B1 ZnO, -0.75% uniaxial strain along [001] / GW (G0W0@HSE06) / theoretical energy gap: 3.20 eV [expt.: unstrained ZnO (hexagonal): band gap 3.3 eV (298 K, direct, approximate)]